Simulation summary

Pd on Ga's site in β-Ga2O3 (C2/m) (octahedral Ga site, charge +1) was studied in r²SCAN, where its Pd off-centering distance d_off equals 0.08 Å.